Simulation summary

| Compound | Space group | System | Theory | Remark | Result |
|---|---|---|---|---|---|
| Rh4Pt5 | I4/mmm | (110)-oriented surface, d_slab = 11.6 Å | PBEsol | - | work function Φ 5.56 eV |
| CaAl2O4 (monocalcium aluminate) | P2_1/m | - | DD-r2SCANH | - | calculated electronic band gap 8.50 eV |
| Cd4Zn2S5Se | P3m1 | neutral vacancy on the Cd sublattice (V_Cd) (site 4 of 4), 36-atom cell, chemical potentials of the pure elements | SevenNet-l3i5 (machine-learned potential) | - | formation energy 3.27 eV |
| CuSn2Sb3 | Cc | Ge substituting for Sn (site 2 of 2), 1 in 12 | r2SCAN+SOC | - | electronic DOS in a window of about ±0.4 eV centered on the Fermi energy 0.127 states/eV per atom |
| La2Co2GeSi | P4mm | - | r²SCAN | - | a-axis lattice constant 4.146 Å; cell length c 7.131 Å; crystallographic density Dx 6.726 g/cm3; average nearest-neighbor distance 2.575 Å; avg. distance from La to its 8 NNs 3.053 Å |
| PuSb | Fm-3m | (001) surface, 15.3 Å film | mTASK | - | electronic DOS in a window of about ±0.2 eV centered on the Fermi energy 1.940 states/eV per atom; DOS spin polarization near EF 95.70 %; largest atomic spin magnetic moment 5.206 μB |
| Mg2CdO3 | Cc | neutral H interstitial, 36-atom cell, from the pure elements | LDA | doubtful: it includes the strain energy of another functional's geometry | formation energy 0.49 eV |
| GaAl3P2Sb2 | Cm | (010)-oriented surface, d_slab = 10.3 Å | HISS | - | EA 4.25 eV |